First-principles data

[GGA-PBEsol] α-cristobalite SiO₂(101) slab bearing 4.9 single silanols (≡Si-OH) per square nanometer of surface, band of the bend of OH bonded to Mo and Si (one mode per cell) at the reacting site after the step Mo(CO)6 → Mo(CO)5* + CO, slab model with a cell area of 1.6 nm² (remark: not checked against measurements; the product may have lower forms): infrared intensity I_⊥ (per cell, field perpendicular to the surface plane) = 43 km/mol
[GGA-PBEsol] Si(001)-(2×1) surface terminated with hydrogen except at the reaction site, band of the symmetric Si-H stretch of SiH2 bonded to Ge and Si (one mode per cell) at the reacting site after the step Si2H6(g) → Si2H5* + H* (at the two atoms of one dimer (bare Si and bare Ge)), slab model with a cell area of 2.4 nm² (remark: not checked against measurements; the product may have lower forms): infrared intensity I_⊥ (per cell, field perpendicular to the surface plane) = 4.9 km/mol
[rev-vdW-DF2] β-Si3N4(0001) with 6.0 NH2 and 6.0 NH per nm², band of the symmetric C-H stretch of CH2 bonded to C and Si (one mode per cell) at the reacting site after the step N-H* + Si(nPr)Cl3 → N-Si(nPr)Cl2* + HCl, 1.5 nm² cell (remark: not checked against measurements; the product may have lower forms): infrared intensity I_⊥ (per cell, field perpendicular to the surface plane) = 0.6 km/mol